Simulation summary

r2SCAN meta-GGA predicts that tetragonal Pd₅SiSb (space group P4/mmm) has a reflectance at 450 nm of 52 %, a reflectance at 550 nm of 52 %, a reflectance at 633 nm of 59 % and a reflectance at 650 nm of 60 %.
r2SCAN meta-GGA predicts that Y2ScRuGa3Ge2 (space group Amm2) has a reflectance at 450 nm of 54 %, a reflectance at 550 nm of 47 %, a reflectance at 633 nm of 48 % and a reflectance at 650 nm of 49 %.
r2SCAN+rVV10 predicts that InTe2 (space group Cmcm) has a reflectance at 450 nm of 53 %, a reflectance at 550 nm of 52 %, a reflectance at 633 nm of 50 % and a reflectance at 650 nm of 49 %.
r2SCAN meta-GGA gives rhombohedral BaSr₂Ag₉ (space group R3̄m) a reflectance at 450 nm of 66 %, a reflectance at 550 nm of 73 %, a reflectance at 633 nm of 77 % and a reflectance at 650 nm of 77 %.
r2SCAN meta-GGA gives hexagonal LaPtAs (space group P6₃/mmc) a reflectance at 450 nm of 42 %, a reflectance at 550 nm of 41 %, a reflectance at 633 nm of 45 % and a reflectance at 650 nm of 46 %.
r2SCAN meta-GGA predicts that Y3Cu4Si4 (space group Immm) has a reflectance at 450 nm of 36 %, a reflectance at 550 nm of 39 %, a reflectance at 633 nm of 48 % and a reflectance at 650 nm of 49 %.
r2SCAN meta-GGA predicts that cubic YScRhPd (space group F4̄3m) has a reflectance at 450 nm of 33 %, a reflectance at 550 nm of 43 %, a reflectance at 633 nm of 55 % and a reflectance at 650 nm of 56 %.
r2SCAN meta-GGA gives cubic MnRuPtZn (space group F4̄3m) a reflectance at 450 nm of 53 %, a reflectance at 550 nm of 53 %, a reflectance at 633 nm of 59 % and a reflectance at 650 nm of 58 %.
r2SCAN meta-GGA gives hexagonal Y₃RhPtIn₃Ge (space group P6̄) a reflectance at 450 nm of 48 %, a reflectance at 550 nm of 49 %, a reflectance at 633 nm of 53 % and a reflectance at 650 nm of 53 %.
r2SCAN meta-GGA predicts that rhombohedral Cu₃Rh₃S₈ (space group R3̄m) has a reflectance at 450 nm of 48 %, a reflectance at 550 nm of 40 %, a reflectance at 633 nm of 38 % and a reflectance at 650 nm of 38 %.
r2SCAN meta-GGA gives tetragonal Tb₂MgPd₂ (space group P4/mbm) a reflectance at 450 nm of 47 %, a reflectance at 550 nm of 54 %, a reflectance at 633 nm of 56 % and a reflectance at 650 nm of 58 %.
r2SCAN meta-GGA gives trigonal Ti₃NbIn₂N₂ (space group P3m1) a reflectance at 450 nm of 51 %, a reflectance at 550 nm of 54 %, a reflectance at 633 nm of 54 % and a reflectance at 650 nm of 53 %.